SrPtSb (#194); r2SCAN+rVV10; wavelength (dip in reflectance): 490 nm; reflectance (dip in reflectance): 32 %